DFT results

TaTi₄Pt₃ in Cmmm, No. 65 by DFT-PBEsol → E_form -0.67 eV atom⁻¹
HfZrIr₂Sn₂ in Pmn2₁, No. 31 by SCAN (remark: doubtful: it includes the strain energy of another functional's geometry) → E_form -0.67 eV atom⁻¹
La₆Co₂Ni in P3̄1m, No. 162 by DFT-r2SCAN (remark: doubtful: it includes the strain energy of another functional's geometry) → E_form -0.03 eV atom⁻¹
Ni₃Al₂ in Fdd2, No. 43 by DFT-r2SCAN → E_form -0.51 eV atom⁻¹
Rb₂TeCl₄I₂ in I4/m, No. 87 by AM05 (remark: doubtful: it includes the strain energy of another functional's geometry) → E_form -1.12 eV atom⁻¹
Mg2SeIBr in C2/m by SCAN (remark: doubtful: it includes the strain energy of another functional's geometry) → E_form -1.52 eV atom⁻¹
CuIn₄ in P4/nbm, No. 125 by DFT-HSE06 (remark: doubtful: it includes the strain energy of another functional's geometry) → E_form 0.00 eV atom⁻¹
Sr₂GaSbP in P2₁/m, No. 11 by DFT-HSE06 (remark: doubtful: it includes the strain energy of another functional's geometry) → E_form -0.89 eV atom⁻¹
RbNaTeBr6 in P312 by PET-OMat-S (machine-learned potential) → E_form -1.12 eV atom⁻¹
Y₂Pt₄InAl in P3̄m1, No. 164 by r2SCAN+SOC (remark: doubtful: it includes the strain energy of another functional's geometry) → E_form -1.12 eV atom⁻¹
Nb₁₂Ga₆BC₅ in P3̄1m, No. 162 by DFT-r2SCAN → E_form -0.63 eV atom⁻¹
BaSrPtSi in R3m, No. 160 by PET-MAD-S 1.6 (machine-learned potential) → E_form -0.81 eV atom⁻¹